| compound | case | functional | remark | result |
|---|---|---|---|---|
| O interstitial in the (211) twin boundary of WSi2 with the C11b structure | solute concentration at the boundary of 1 atom/0.85 nm² | RPBE | not checked against measurements | effect of solute on work of separation, per solute atom, Rice-Wang (positive = cohesion-enhancing, negative = embrittling), without solute rearrangement to other surface sites -2.54 eV |
| substitutional W on the Si site near the Si3N4 surface covered with SiO2 | at a depth of 1.2 Å in amorphous SiO2 from interface 2, with 1 N and 3 O nearest neighbors | DFT (r2SCAN) | one site in one model; the same calculation in HSE06 missed its lab check | thermodynamic transition level ε(+1/0) relative to the valence band maximum of amorphous Si3N4 1.25 eV |